DFT results

[PET-OMAD-S (machine-learned potential)] TiTa3NbC5 (space group Imm2, no. 44), under uniaxial strain of +0.75% in the [001] direction: volume = 10.8 Å^3/atom
[rVV10] ZnSiP2 (space group P3m1, no. 156): volume = 19.8 Å^3/atom